DFT results

According to r²SCAN, a SbAsSe3(102) slab [Pnma, #62] has a surface energy σ of 0.11 J/m^2.

According to r2SCAN+rVV10, an Ag3SnTe3(001) slab [P21/c, #14] has a surface energy σ of 0.18 J/m^2.

At the r2SCAN+rVV10 level, a Sc3RhAl3Ge2(21-30) slab [P-62m, #189] shows a surface energy σ of 1.67 J/m^2.

According to r2SCAN+rVV10, an antiperovskite Ba3SnO(100) slab [Pm-3m, #221] has a surface energy σ of 0.77 J/m^2.

At the r2SCAN+rVV10 level, the (001) surface plane of Zn2As2O7 (zinc pyroarsenate) [C2/m, #12] shows a surface energy σ of 0.78 J/m^2.

According to r²SCAN, a NbV(110) slab [Pm-3m, #221] has a surface energy σ of 2.25 J/m^2.

According to r²SCAN, a Zr6ZnO(201) slab [P-1, #2] (remark: perhaps lowered by a distortion) has a surface energy σ of 1.68 J/m^2.

According to r²SCAN, a ZnIn7Ga24N32(110) slab [P-43m, #215] has a surface energy σ of 1.76 J/m^2.